DFT results

Crystal; Case; Method; Remark; d_C-O [Å]; d_C-Mo [Å]; Interatomic distance of the C-O bond (adsorbate to substrate) [Å]; Height above the topmost non-hydrogen atom of the adsorbate-free surface [Å]
beta-Ga2O3 (010) (clean surface); C atom (bonded to O and Mo, and to O of the surface) of intact adsorbed Mo(CO)6, coverage 0.73 per nm²; r2SCAN+rVV10; the surface is metastable, as it has a lower form; 1.25; 2.25; 1.34; 1.1